crystal & space group & case & method & result & measured \\
\hline
Ni$_5$SiZr & P4/mmm, no. 123 & platinum replacing nickel (12-fold site), 1 out of 20 & DFT-PBEsol & ΔE$_{sub}$ -0.82 eV & - \\
CdMgSTe(11-20) & R3m, no. 160 & d$_{slab}$ = 6.5 Å & DFT-PBEsol & E$_{vac}$ − E$_{CBM}$ 3.68 eV & - \\
CsLiPbSe$_2$(110) & C2/m, no. 12 & d$_{slab}$ = 8.6 Å & DFT-HSE06 & E$_{vac}$ − E$_{VBM}$ 4.31 eV & - \\
Ag$_2$IrZn$_5$ & C2/m, no. 12 & neutral zinc antisite on the silver site, supercell of 32 atoms & DFT-r2SCAN & average outward displacement of the defect's nearest neighbors -0.023 Å; maximum host-atom displacement 0.064 Å & - \\
1T-niobium diselenide & - & strontium replacing niobium, 1 out of 9 & BEEF-vdW & mean density of states in a window of roughly ±0.4 eV centred on E$_F$ 0.505 states/eV per atom & - \\
SnV$_7$(100) & I4/mmm, no. 139 & d$_{slab}$ = 4.3 Å & MACE-MPA-0 (machine-learned potential) & γ$_{surf}$ 1.96 J m-2 & - \\
CaPd2InGa & P4/nmm & (100) surface, 4.3 Å film & DFT-r2SCAN & ⟨d$_{NN}$⟩ 2.596 Å; slab thickness between the outermost nuclei 2.683 Å; closest atom–atom distance 2.476 Å & - \\
MgS$_2$SeTeZn$_3$ & Pm, no. 6 & - & SevenNet-0 (machine-learned potential) & bulk modulus K 53 GPa & - \\
cadmium diarsenide & P4$_1$2$_1$2, no. 92 & - & PET-OMAD-S (machine-learned potential) & enthalpy of formation -0.02 eV/atom & CdAs2 (I4122): formation enthalpy -17.6 kJ/mol (298.15 K) \\
La4As2TeS & Imma & (110) surface, 6.1 Å film & HISS & mean density of states in a window of roughly ±0.2 eV centred on E$_F$ 0.421 states/eV per atom & - \\
MnSe$_4$Sn & C2/m, no. 12 & - & BEEF-vdW & mean density of states in a window of roughly ±0.4 eV centred on E$_F$ 0.331 states/eV per atom; electron spin polarization in an energy window around E$_F$ 8.03 %; max. atomic spin moment m$_s$ 3.097 μ_B & - \\
AlCu$_4$Sc & F-43m, no. 216 & gallium replacing aluminum, 1 out of 4 & DFT-HSE06 & mean density of states in a window of roughly ±0.4 eV centred on E$_F$ 0.212 states/eV per atom & - \\